MnLa2BaSe5 (space group I4/mcm); r2SCAN+rVV10; electron effective mass 0.55 electron masses
Pa2GaMnO8 (space group C2/m); r²SCAN; electron effective mass 2.40 electron masses
Cs2Tl2Se3 (space group C2/m); r2SCAN+rVV10; electron effective mass 0.49 electron masses
PdHg2Cs2Cl8 (space group C2/m); r2SCAN+rVV10; electron effective mass 2.90 electron masses
C8H7BrN4 (space group Pca21); r2SCAN+rVV10; electron effective mass 6.20 electron masses
FeSr2SbO6 (space group C2/m); r2SCAN+U; electron effective mass 2.40 electron masses
Na4NiSeO6 (space group C2); r2SCAN+U; electron effective mass 0.53 electron masses
YGdCs2S4 (space group P-3m1); r2SCAN+rVV10; electron effective mass 0.56 electron masses
Cu2SO4 (space group Fddd); r2SCAN+rVV10; electron effective mass 0.85 electron masses
Na6WO6 (space group R-3); r²SCAN; electron effective mass 1.10 electron masses
MnSrF6 (space group R-3); r2SCAN+U; electron effective mass 7.50 electron masses
ZnCoO3 (space group P-1); r2SCAN+U; electron effective mass 3.30 electron masses
Li2MgBr4 (space group Cmmm); r²SCAN; electron effective mass 0.34 electron masses
VAlCa2O6 (space group C2/m); r²SCAN; electron effective mass 1.60 electron masses
C5H5NO4S (space group P212121); r2SCAN+rVV10; electron effective mass 14.00 electron masses
SnRuCoTa (space group F-43m); r²SCAN; electron effective mass 0.41 electron masses
LuLiP2S6 (space group C2/c); r2SCAN+rVV10; electron effective mass 1.20 electron masses
K5Cs2O2Br3 (space group I4/mmm); r2SCAN+rVV10; electron effective mass 0.40 electron masses
PtLi2K3F9 (space group P-3m1); r²SCAN; electron effective mass 4.00 electron masses
Ce2PH2I (space group P-3m1); r²SCAN; electron effective mass 0.72 electron masses
C5H10Cl2O2 (space group Cc); r2SCAN+rVV10; electron effective mass 2.00 electron masses
MnAg2GeS4 (space group I-4); r²SCAN; electron effective mass 0.31 electron masses
Y2Si3O3N4 melilite; r²SCAN; electron effective mass 0.75 electron masses
Sr2CrO4 (space group P21/m); r2SCAN+U; electron effective mass 6.10 electron masses
MnSr2Sb2 (space group Pnma); r2SCAN+rVV10; electron effective mass 1.50 electron masses
RaBe2P2 (space group I4/mmm); r²SCAN; electron effective mass 0.49 electron masses
MnAgK2Br5 (space group Cmc21); r2SCAN+U+rVV10; electron effective mass 0.42 electron masses
ordered Ba0.5Sr0.5SO4 (space group P-3m1); r²SCAN; electron effective mass 0.70 electron masses
Nb2Ag2BaO7 (space group Imm2); r²SCAN; electron effective mass 0.77 electron masses
C7H6ClNO5 (space group P21); r2SCAN+rVV10; electron effective mass 5.10 electron masses
CaMnGe2O6 (space group C2/c); r2SCAN+U; electron effective mass 0.40 electron masses
CdAg4Ge2S7 (space group Cc); r²SCAN; electron effective mass 0.19 electron masses